Calculated properties

Calculations on the complex formed by a Be substitutional and a N substitutional (BeC–NC) in diamond (C) (charge 0, spin 1/2, about Cs symmetry, nucleus: Be with 1 N at 1.62 Å and 3 C at 1.64 to 1.77 Å, part of the defect, 1.77 Å from the atom with the most spin) with r²SCAN on HSE06 geometries yield an isotropic part of the beryllium-9 hyperfine coupling tensor of 3.32 MHz, a ⁹Be dipolar HFC constant A_dip (A∥ = A_iso + 2A_dip) of -3.32 MHz, a ⁹Be nuclear quadrupolar coupling constant CQ of -1.34 MHz and a net unpaired spin inside the atomic Voronoi polyhedron of 0.100 electrons.

Calculations on the complex formed by Be incorporated on the B sublattice and Be incorporated on the B sublattice (BeB–BeB) in cubic BN (charge -1, spin 1/2, about C2v symmetry, nucleus: Be with 4 N at 1.63 to 1.69 Å, part of the defect, 1.69 Å from the atom with the most spin, mean of 2 alike) with PBEsol on HSE06 geometries yield an isotropic part of the beryllium-9 hyperfine coupling tensor of 1.46 MHz, a ⁹Be dipolar HFC constant A_dip (A∥ = A_iso + 2A_dip) of -1.04 MHz, a ⁹Be nuclear quadrupolar coupling constant CQ of 0.60 MHz and a net unpaired spin inside the atomic Voronoi polyhedron of 0.023 electrons.